r²SCAN run on rhombohedral Li4RaP2 in R-3m finished: r2SCAN gap without the coupling = 1.03 eV
r²SCAN run on tetragonal La5Ni2Zn in I4/mcm (remark: metallic, and in good metals electrons carry most of the heat) finished: bulk over shear modulus = 6.71, longitudinal sound speed = 2.67 km/s, transverse sound speed = 0.94 km/s, mean sound speed = 1.07 km/s, Debye temperature = 106 K, minimum lattice thermal conductivity = 0.28 W/(m K)